Calculated properties

DFT-r2SCAN predicts that Mn<sub>2</sub>ScYSi<sub>2</sub> (P4mm) has a spectral reflectance R(λ) at 450 nm of 44 %, a spectral reflectance R(λ) at 550 nm of 48 %, a spectral reflectance R(λ) at 633 nm of 50 % and a spectral reflectance R(λ) at 650 nm of 50 %.
DFT-r2SCAN gives Sr3Ni (Pnma) an ω<sub>p</sub> of 1.78 eV, a √⟨v_F²⟩ of 2.79 ×10⁵ m/s, a figure of merit ρ<sub>0λ</sub> of 46.7 ×10⁻¹⁶ Ω m², a lowest plasma frequency ω<sub>p</sub> of 1.35 eV, a Drude plasma energy (maximum over directions) of 2.23 eV and a ρλ along the most favorable axis of 31.1 ×10⁻¹⁶ Ω m².
r2SCAN+rVV10 gives C<sub>24</sub>H<sub>16</sub>Cl<sub>2</sub>CuN<sub>2</sub>O<sub>4</sub> (P-1) an elastic constant C<sub>24</sub> of -1.0 GPa, an elastic constant C<sub>25</sub> of -0.5 GPa, an elastic constant C<sub>26</sub> of -28.6 GPa, an elastic constant C<sub>34</sub> of 1.2 GPa, an elastic constant C<sub>35</sub> of 11.7 GPa and an elastic constant C<sub>36</sub> of 3.0 GPa.
DFT-r2SCAN predicts that CuZrHf (Cmcm) has a spectral position of the reflectivity minimum of 570 nm and a minimum reflectance of the dip of 53 %.
r2SCAN+rVV10 gives LaAgCsCl<sub>5</sub> (C2/c) a CBM effective mass of 16.00 m0.
r2SCAN+rVV10 predicts that InAg<sub>2</sub>BaTe<sub>4</sub> (I-42m) has a spectral reflectance R(λ) at 450 nm of 32 %, a spectral reflectance R(λ) at 550 nm of 31 %, a spectral reflectance R(λ) at 633 nm of 30 % and a spectral reflectance R(λ) at 650 nm of 30 %.
r2SCAN+rVV10 predicts that NpLa<sub>3</sub>Tl<sub>4</sub>S<sub>8</sub> (R-3m) has a net magnetic moment μ of 0.0 μB per atom.
DFT-r2SCAN predicts that V6GaAs (Pm-3) has a mean V Bader volume of 11.8 Å³, a mean Ga Bader volume of 16.7 Å³ and a mean As Bader volume of 18.6 Å³.